Simulation summary

Task: estimate the transition-state theory on rev-vdW-DF2//r2SCAN+rVV10 result for the reaction N-H* + Ru(tmm)(CO)3 → N-Ru(CO)3(tmm·H)* (Ru(tmm)(CO)3 = tricarbonyl(trimethylenemethane)ruthenium) at a full inhibitor layer of HCOOH (bound by HCOOH + NH2* → CHO2* + NH3; 4.3 per nm²) on a-Si₃N₄ surface bearing 4.3 NH₂ groups and 4.3 NH groups per nm² (1.16 nm² cell, gas at 10 Pa) (remark: not checked against measurements; from a constrained structure, not a true saddle; its edge-sharing tetrahedra may be unusually reactive; one patch of a glass that a learned potential made; the slab has a lower form; the true top may be higher; with estimated vibrations).
Answer: Arrhenius Ea of the reaction from the adsorbed state at 250 °C 1.45 eV, log10 of the rate constant from the adsorbed state in s⁻¹ at 250 °C -0.8, log10(k_rev/s⁻¹) at 250 °C 3.5 and log10(r_fwd / s⁻¹) per site at 250 °C, reverse reaction neglected -10.1

Q: What does transition-state theory on optB88-vdW//r2SCAN+rVV10 give for the reaction [C4H11O3P]* + Ru(PhEt)(Et-chd) → [C4H11O3P]Ru(PhEt)* + Et-chd (Ru(PhEt)(Et-chd) = (1-ethyl-1,4-cyclohexadiene)(ethylbenzene)ruthenium) at a full inhibitor layer of butylphosphonic acid (bound by BuPO3H2 → PC4H10O3* + ½ H2; 5.7 per nm²), less one molecule per cell, on bare Ru(0001) (1.57 nm² cell, gas at 10 Pa) (remark: not checked against measurements; from a constrained structure, not a true saddle; the reference layer relaxed to a lower form; with estimated vibrations)?
A: The Arrhenius Ea of the reaction from the adsorbed state at 250 °C is 4.51 eV, the log10 of the rate constant from the adsorbed state in s⁻¹ at 250 °C is -28.4 and the log10 γ (γ = reaction probability per collision) at 250 °C is -38.9.

Q: What does transition-state theory on optB88-vdW//r2SCAN+rVV10 give for the reaction O-[C3H9Si]* + Ru(EtCp)2 → O-Ru(EtCp)* + [C3H9Si]EtCp (Ru(EtCp)2 = bis(ethylcyclopentadienyl)ruthenium) at a full inhibitor layer of hexamethyldisilazane (bound by SiMe3(NHSiMe3) + H* → SiC3H9* + SiC3H11N; 2.8 per nm²) on amorphous SiO₂ surface with an OH density of 4.1 nm⁻² (1.45 nm² cell, gas at 10 Pa) (remark: not checked against measurements; from a constrained structure, not a true saddle; one patch of a glass that a learned potential made; the slab has a lower form; with estimated vibrations)?
A: The Arrhenius Ea of the reaction from the adsorbed state at 250 °C is 4.15 eV, the log10 of the rate constant from the adsorbed state in s⁻¹ at 250 °C is -28.9 and the log10 γ (γ = reaction probability per collision) at 250 °C is -40.4.

Q: What does transition-state theory on HSE06-D3(BJ)//r2SCAN+rVV10 give for the reaction [C4H9O3P]H* + MoOCl4 → [C4H9O3P]MoOCl3* + HCl at a full inhibitor layer of butylphosphonic acid (bound by BuPO3H2 + OH* → PC4H10O3* + H2O; 5.4 per nm²) on amorphous Al₂O₃ surface with an OH density of 7.2 nm⁻² (1.11 nm² cell, gas at 10 Pa) (remark: not checked against measurements; from a constrained structure, not a true saddle; one patch of a glass that a learned potential made; the reference layer relaxed to a lower form; the slab has a lower form; the true top may be higher; with estimated vibrations)?
A: The Arrhenius Ea of the reaction from the adsorbed state at 400 °C is 1.49 eV, the log10 of the rate constant from the adsorbed state in s⁻¹ at 400 °C is 1.1 and the log10 γ (γ = reaction probability per collision) at 400 °C is -12.2.

Q: What does transition-state theory on r2SCAN+rVV10 give for the reaction Mo(MeCp)(CO)2(NO) → O* + C8H7MoNO2* (Mo(MeCp)(CO)2(NO) = dicarbonyl(methylcyclopentadienyl)(nitrosyl)molybdenum) at a full inhibitor layer of acetic acid (bound by AcOH → C2H3O2* + ½ H2; 7.4 per nm²), less one molecule per cell, on clean (110) facet of W (1.48 nm² cell, gas at 10 Pa) (remark: not checked against measurements; with estimated vibrations)?
A: The Arrhenius Ea of the reaction from the adsorbed state at 250 °C is 1.51 eV, the lg(A/s⁻¹) for the forward reaction of the adsorbed reactant, T = 250 °C is 8.9, the log10 of the rate constant from the adsorbed state in s⁻¹ at 250 °C is -5.7 and the log10 γ (γ = reaction probability per collision) at 250 °C is -20.0.